Calculated properties

Calculations on an As$_{\mathrm{Ge}}$ center (4-fold site) in tetragonal barium iridium germanide (BaIrGe$_{3}$) (No. 107) (1 in 15) with SG4 yield an electronic DOS in a window of about ±0.4 eV centered on the Fermi energy of 0.354 states/eV per atom.

Calculations on 1T-TiSe2 (P-3m1) with HSE12s (remark: doubtful: the average over energy may be far from the value at the Fermi level itself, and can even change the other way) yield an electronic DOS in a window of about ±0.4 eV centered on the Fermi energy of 0.130 states/eV per atom.

Calculations on YTaGe (P4/nmm) with HISS yield an electronic DOS in a window of about ±0.4 eV centered on the Fermi energy of 0.593 states/eV per atom.

Calculations on an Ag$_{\mathrm{Rh}}$ center in tetragonal strontium rhodium aluminum silicide (SrRhAl$_{4}$Si$_{2}$) (No. 123) (25% Ag) with WC yield an electronic DOS in a window of about ±0.4 eV centered on the Fermi energy of 0.271 states/eV per atom.

With v2-sregTM, we obtain for an In$_{\mathrm{Mo}}$ center (site 3 of 3) in trigonal hafnium molybdenum nitride (HfMoN$_{2}$) (No. 149) (1 in 9) an electronic DOS in a window of about ±0.4 eV centered on the Fermi energy of 0.334 states/eV per atom.

Calculations on a Pb$_{\mathrm{Si}}$ center (site 1 of 8) in rhombohedral CGeSi$_{8}$ (No. 160) (1 in 32) with TPSS yield an electronic DOS in a window of about ±0.4 eV centered on the Fermi energy of 0.099 states/eV per atom.

With HSE06 hybrid DFT, we obtain for a neutral Mg interstitial in Ba2MgAu4Ge3 (P-4m2) (30-atom cell) an electronic DOS in a window of about ±0.4 eV centered on the Fermi energy of 0.318 states/eV per atom.

Calculations on triclinic intermetallic Ba$_{8}$Sr$_{2}$Ca (No. 2) with vdW-DF3-opt1 yield an electronic DOS in a window of about ±0.4 eV centered on the Fermi energy of 1.508 states/eV per atom.